Q: What does r2SCAN give for a dilute As solute in Zr2AlC MAX phase (space group P63/mmc)?
A: The heat of solution of arsenic on the carbon sublattice is -0.42 eV, the ΔH_sol(As on C site) at saturation is 2.30 eV and the change in supercell volume on replacing one carbon atom with arsenic is 14.4 Å^3.